Simulation summary

r²SCAN run on TiRh2Cd (P4/mmm) finished: nearest-neighbour Ti–Rh distance = 2.62 Å, nearest-neighbour Rh–Cd distance = 2.82 Å
r2SCAN+rVV10 run on C7H4OCl2 (P21) finished: nearest-neighbour C–H distance = 1.08 Å, nearest-neighbour C–O distance = 1.22 Å, smallest carbon–carbon separation d_min = 1.38 Å, nearest-neighbour C–Cl distance = 1.72 Å
r²SCAN run on Sr2CaPd4As3 (P-4m2) finished: nearest-neighbour Pd–As distance = 2.46 Å, nearest-neighbour Ca–Pd distance = 2.80 Å, nearest-neighbour Sr–As distance = 3.26 Å
r²SCAN run on CrCuGa2 (P4/mmm) finished: nearest-neighbour Cr–Ga distance = 2.67 Å, nearest-neighbour Cu–Ga distance = 2.67 Å
r2SCAN+U run on K2MnVF6 (Fm-3m, cubic) finished: nearest-neighbour V–F distance = 2.07 Å, nearest-neighbour Mn–F distance = 2.09 Å, nearest-neighbour K–F distance = 2.94 Å
r²SCAN run on CoNiPt14 (Amm2, orthorhombic) finished: nearest-neighbour Ni–Pt distance = 2.68 Å, nearest-neighbour Co–Pt distance = 2.69 Å, smallest platinum–platinum separation d_min = 2.71 Å
r²SCAN run on Pa3Be2Si4 (C2/m) finished: nearest-neighbour Be–Si distance = 2.16 Å, nearest-neighbour Pa–Be distance = 2.98 Å, nearest-neighbour Pa–Si distance = 2.98 Å
r²SCAN run on Gd(IO3)3 (P21/c) finished: nearest-neighbour I–O distance = 1.81 Å, nearest-neighbour Gd–O distance = 2.34 Å
r²SCAN run on NaYb2OsO6 (Pmn2_1, orthorhombic) finished: nearest-neighbour Os–O distance = 1.92 Å, nearest-neighbour Na–O distance = 2.14 Å, nearest-neighbour Yb–O distance = 2.20 Å
r²SCAN run on NiC4N6 (P42/mnm) finished: nearest-neighbour C–N distance = 1.16 Å, nearest-neighbour Ni–N distance = 2.02 Å
r²SCAN run on TiFe22B6 (Fm-3m, cubic) finished: nearest-neighbour Fe–B distance = 2.13 Å, smallest iron–iron separation d_min = 2.31 Å, nearest-neighbour Ti–Fe distance = 2.62 Å
r2SCAN+rVV10 run on TlPmSiS4 (P2_1/m, monoclinic) finished: nearest-neighbour Si–S distance = 2.10 Å, nearest-neighbour Pm–S distance = 2.83 Å, nearest-neighbour Tl–S distance = 3.21 Å
r²SCAN run on InCr2Se4 (Fd-3m, cubic) finished: nearest-neighbour Cr–Se distance = 2.59 Å, nearest-neighbour In–Se distance = 2.63 Å
r²SCAN run on Y2BiTeO8 (Cmmm, orthorhombic) finished: nearest-neighbour Te–O distance = 1.92 Å, nearest-neighbour Bi–O distance = 2.13 Å, nearest-neighbour Y–O distance = 2.21 Å
r2SCAN+rVV10 run on SrScBi3 (Pbcm, orthorhombic) finished: nearest-neighbour Sc–Bi distance = 3.01 Å, smallest bismuth–bismuth separation d_min = 3.16 Å, nearest-neighbour Sr–Bi distance = 3.35 Å
r2SCAN+rVV10 run on Cs2La2CeSe6 (C2/m, monoclinic) finished: nearest-neighbour Ce–Se distance = 2.86 Å, nearest-neighbour La–Se distance = 3.01 Å, nearest-neighbour Cs–Se distance = 3.62 Å
r²SCAN run on La2NpHfN4 (P2/m, monoclinic) finished: nearest-neighbour Hf–N distance = 2.25 Å, nearest-neighbour Np–N distance = 2.38 Å, nearest-neighbour La–N distance = 2.60 Å
r²SCAN run on Ac2Ti2O7 (Cmc2_1, orthorhombic) finished: nearest-neighbour Ti–O distance = 1.78 Å, nearest-neighbour Ac–O distance = 2.49 Å
r2SCAN+U run on MgV2O4 (P-1) finished: nearest-neighbour V–O distance = 1.94 Å, nearest-neighbour Mg–O distance = 2.04 Å
r2SCAN+rVV10 run on Sn3SeS2 (C2/c, monoclinic) finished: nearest-neighbour Sn–S distance = 2.84 Å, nearest-neighbour Sn–Se distance = 2.93 Å
r²SCAN run on YbSiN2 (P21/c) finished: nearest-neighbour Si–N distance = 1.71 Å, nearest-neighbour Yb–N distance = 2.36 Å
r²SCAN run on Ti2Ir3In2 (R-3m, rhombohedral) finished: nearest-neighbour Ti–Ir distance = 2.58 Å, nearest-neighbour Ir–In distance = 2.83 Å
r2SCAN+U run on SrLa2Fe3O9 (P2_1/c, monoclinic) finished: nearest-neighbour Fe–O distance = 1.96 Å, nearest-neighbour La–O distance = 2.42 Å, nearest-neighbour Sr–O distance = 2.52 Å
r²SCAN run on CaCuAu4Al2 (R-3m, rhombohedral) finished: nearest-neighbour Au–Al distance = 2.62 Å, nearest-neighbour Cu–Au distance = 2.63 Å, nearest-neighbour Ca–Au distance = 3.11 Å
r2SCAN+rVV10 run on NaTl2InBr6 (R-3, rhombohedral) finished: nearest-neighbour In–Br distance = 2.67 Å, nearest-neighbour Na–Br distance = 2.88 Å, nearest-neighbour Tl–Br distance = 3.30 Å
r2SCAN+rVV10 run on Na2Pb3PuSe6 (C2/m) finished: nearest-neighbour Pu–Se distance = 2.83 Å, nearest-neighbour Na–Se distance = 2.98 Å, nearest-neighbour Pb–Se distance = 2.98 Å
r²SCAN run on MoMn2P (Cmcm, orthorhombic) finished: nearest-neighbour Mn–P distance = 2.34 Å, nearest-neighbour Mo–P distance = 2.53 Å
r2SCAN+U run on Mn4B2S6O25 (P-3) finished: nearest-neighbour B–O distance = 1.35 Å, nearest-neighbour S–O distance = 1.46 Å, nearest-neighbour Mn–O distance = 2.11 Å
r²SCAN run on TaNbRhPt (Pmmm, orthorhombic) finished: nearest-neighbour Nb–Rh distance = 2.82 Å, nearest-neighbour Ta–Pt distance = 2.82 Å
r²SCAN run on Pd4Ag3Au4 (Immm, orthorhombic) finished: nearest-neighbour Pd–Au distance = 2.79 Å, nearest-neighbour Ag–Au distance = 2.80 Å, nearest-neighbour Pd–Ag distance = 2.81 Å, smallest silver–silver separation d_min = 2.82 Å
r²SCAN run on BaSm2ZnO5 (Pnma, orthorhombic) finished: nearest-neighbour Zn–O distance = 1.97 Å, nearest-neighbour Sm–O distance = 2.35 Å, nearest-neighbour Ba–O distance = 2.69 Å
r²SCAN run on Pb2MgPuO8 (Cmmm, orthorhombic) finished: nearest-neighbour Pu–O distance = 2.00 Å, nearest-neighbour Mg–O distance = 2.12 Å, nearest-neighbour Pb–O distance = 2.13 Å